DFT-PBEsol gives a (11-20) surface slab of SnHf (approximately 8 Å thick, with Rh on the outermost Hf sites) a DOS near E<sub>F</sub> (about ±0.2 eV) of 0.587 states/eV per atom. DFT-PBEsol predicts that Co<sub>2</sub>Fe<sub>2</sub>Mn(001) surface [No. 71] (film 18.4 angstroms in thickness) (remark: doubtful) has a DOS near E<sub>F</sub> (about ±0.2 eV) of 1.396 states/eV per atom, an electron spin polarization in an energy window around E<sub>F</sub> of -24.59 % and a highest spin magnetic moment among all atomic sites of 1.813 μ_B. DFT (LDA) gives the (101) surface of Zr2Ir [I4/mcm] (6.4 Å film) a DOS near E<sub>F</sub> (about ±0.2 eV) of 1.211 states/eV per atom. optB88-vdW gives Ti<sub>4</sub>ZrN<sub>5</sub> [No. 71] a DOS near E<sub>F</sub> (about ±0.2 eV) of 0.410 states/eV per atom.